Calculated properties

the reaction SiH2OC(CF3)(CHC(CF3)(O))* → hfac* + SiH2* on Ir(111), hfac: hexafluoroacetylacetonate
functional: RPBE//rev-vdW-DF2
remark: a pose with a barely broken bond is lower; further bonds break past the saddle
activation energy from the adsorbed reactant: 0.53 eV

the reaction SiF* → F* + Si* on Ni/Si-terminated NiSi(111)
functional: r2SCAN+rVV10//rev-vdW-DF2
remark: the same calculation in rev-vdW-DF2 missed its lab check; the surface itself rearranges; only an estimate, as no saddle converged
activation energy from the adsorbed reactant: 0.81 eV

surface reaction MoOF_ads → MoF_ads + O_ads on single-crystal Mo(111)
functional: RPBE//rev-vdW-DF2
activation energy from the adsorbed reactant: 0.75 eV

reaction Ru(C6H6)(chd)* → Ru(chd)* + C6H6* on Al-terminated RuAl(100), chd: 1,3-cyclohexadiene
functional: r2SCAN+rVV10//rev-vdW-DF2
remark: the same calculation in rev-vdW-DF2 missed its lab check; only an estimate, as no saddle converged
activation energy from the adsorbed reactant: 1.77 eV
transition-state energy referenced to the vapour-phase reactant: 1.09 eV

surface reaction RuH(PF2)(PF3)_ads → Ru(PF2)(PF3)_ads + H_ads on single-crystal Ru(0001)
functional: rev-vdW-DF2
remark: this method missed its lab check
activation energy from the adsorbed reactant: 0.22 eV

the reaction Rh(MeCp)(chd)* → Rh(chd)* + (MeCp)* on Rh(111), chd: 1,3-cyclohexadiene
functional: RPBE//rev-vdW-DF2
remark: the path may rise further; only an estimate, as no saddle converged; the reactant is unbound in this method, so this means little
activation energy from the adsorbed reactant: 0.43 eV

Al(CH3)I2* dissociation to Al(CH3)I* + I* on the Al3Sc(111) surface exposing both Al and Sc
functional: RPBE//rev-vdW-DF2
activation energy from the adsorbed reactant: 0.06 eV
transition-state energy referenced to the vapour-phase reactant: -1.06 eV

surface reaction SiCl2(CH3)2_ads → SiCl(CH3)2_ads + Cl_ads on single-crystal Cu(111)
functional: optB88-vdW//rev-vdW-DF2
remark: the same calculation in rev-vdW-DF2 missed its lab check
activation energy from the adsorbed reactant: 0.92 eV
transition-state energy referenced to the vapour-phase reactant: 0.39 eV

Co(CO)3(NO)(ads) → Co(CO)3(ads) + NO(ads) on CoSi2(111) (Si termination, Si precoverage 16.1 nm⁻²), 1.12 nm² surface supercell
functional: rev-vdW-DF2
remark: this method missed its lab check on clean surfaces' barriers
activation energy from the adsorbed reactant: 0.99 eV
transition-state energy relative to the separately adsorbed products: 0.64 eV
transition-state energy referenced to the vapour-phase reactant: 0.22 eV

surface reaction MoO2(NH2)Br(ads) → MoO2(HBr)(NH)(ads) on Mo/N-terminated β-Mo2N(001)
functional: optB88-vdW//rev-vdW-DF2
remark: the same calculation in rev-vdW-DF2 missed its lab check; the program warned about an electronic state; only an estimate, as no saddle converged; the top lies below the separated reactants or products
activation energy from the adsorbed reactant: 2.71 eV

H atom transfer from adsorbed SiH2Cl2 to the Si-terminated TaSi2(10-12) surface, leaving SiHCl2*
functional: rev-vdW-DF2
remark: this method missed its lab check
activation energy from the adsorbed reactant: 0.04 eV
transition-state energy referenced to the vapour-phase reactant: -0.84 eV

the reaction CH3CNCH3* → CH3NCCH2* + H* on Al/Ni-terminated NiAl(110)
functional: rev-vdW-DF2
remark: this method missed its lab check
activation energy from the adsorbed reactant: 1.03 eV

BH2OC(CH3)(CHC(CH3)(O))* → acac* + BH2* on Ni(111), acac: acetylacetonate
functional: r2SCAN+rVV10//rev-vdW-DF2
remark: the same calculation in rev-vdW-DF2 missed its lab check
activation energy from the adsorbed reactant: 0.83 eV
transition-state energy referenced to the vapour-phase reactant: -1.22 eV

the reaction SiHN(CH3)2* → SiN(CH3)2* + H* on Ru/Si-terminated CsCl-type RuSi(110)
functional: r2SCAN+rVV10//rev-vdW-DF2
remark: the same calculation in rev-vdW-DF2 missed its lab check
activation energy from the adsorbed reactant: 0.36 eV

AlH(CH3)Cl* → AlH(CH3)* + Cl* step on the Al-terminated γ-TiAl(110) slab
functional: r2SCAN+rVV10//rev-vdW-DF2
remark: the same calculation in rev-vdW-DF2 missed its lab check; the slab's lower magnetic state isn't used
activation energy from the adsorbed reactant: 0.28 eV
transition-state energy referenced to the vapour-phase reactant: -1.72 eV

ligand detachment step Al(N(CH3)3)(a) → Al(a) + N(CH3)3(a) on the Co(0001) slab
functional: r2SCAN+rVV10//rev-vdW-DF2
remark: the same calculation in rev-vdW-DF2 missed its lab check
activation energy from the adsorbed reactant: 1.07 eV

CH3* → CH2* + H* on Si-terminated TiSi(210) (b < c < a)
functional: RPBE//rev-vdW-DF2
activation energy from the adsorbed reactant: 0.95 eV

surface reaction CH2OH_ads → HCHO_ads + H_ads on single-crystal W(110)
functional: rev-vdW-DF2
remark: this method missed its lab check
activation energy from the adsorbed reactant: 0.52 eV

SiH2I* → SiH2* + I* on the Si-terminated C54-TiSi2(111) surface
functional: rev-vdW-DF2
remark: this method missed its lab check
activation energy from the adsorbed reactant: 0.07 eV

the reaction tmeda* → CH3N(CH2)CH2CH2N(CH3)CH3* + H* on Al/Co-terminated CoAl(110), tmeda: tetramethylethylenediamine
functional: rev-vdW-DF2
remark: this method missed its lab check
activation energy from the adsorbed reactant: 0.62 eV
transition-state energy referenced to the vapour-phase reactant: -0.74 eV

the reaction SiH2F* → SiHF* + H* on Mo/Si-terminated tetragonal MoSi2(110)
functional: optB88-vdW//rev-vdW-DF2
remark: the same calculation in rev-vdW-DF2 missed its lab check
activation energy from the adsorbed reactant: 0.36 eV

SiH2I2* → SiHI2* + H* on Si-terminated HfSi(210) (b < c < a)
functional: rev-vdW-DF2
remark: this method missed its lab check; it probably has a faster way to split
activation energy from the adsorbed reactant: 0.19 eV
transition-state energy referenced to the vapour-phase reactant: -1.89 eV

reaction Ni(dmap)2* → Ni(dmap)* + dmap* on Ni-terminated δ-Ni2Si(100) (axes b < a < c), dmap: 1-dimethylamino-2-propoxide
functional: r2SCAN+rVV10//rev-vdW-DF2
remark: the same calculation in rev-vdW-DF2 missed its lab check; DFT didn't follow the whole path
activation energy from the adsorbed reactant: 0.63 eV
transition-state energy referenced to the vapour-phase reactant: -2.41 eV

the reaction CCHCHCC* → CHCHCC* + C* on Al/Ir-terminated IrAl(110)
functional: RPBE//rev-vdW-DF2
remark: the barrier may be too low, as DFT didn't follow the whole path
activation energy from the adsorbed reactant: 1.80 eV